With hybrid DFT (HSE06), we obtain for an O vacancy near the interface of Al2O3 on cation-terminated In0.5Ga0.5As(001) (0.8 Å into the amorphous Al2O3 from interface 2, the lower cation-terminated (001) face of In0.5Ga0.5As against Al2O3, at a site bonded to 1 Al + 1 Ga + 1 In) (remark: one site in one model; one charge is only metastable; includes a wider rearrangement of the stack; this method missed its lab check) an Et − Ev (+1/0), In0.5Ga0.5As of -0.25 eV, an Ec − E(+1/0), In0.5Ga0.5As of 0.77 eV, a (+1/0) charge transition level above the VBM of amorphous Al2O3 of 1.71 eV, a CTL (+1/0) depth below the a-Al2O3 CBM of 3.72 eV, an Et − Ev (0/-1), In0.5Ga0.5As of 0.99 eV and an Ec − E(0/-1), In0.5Ga0.5As of -0.47 eV.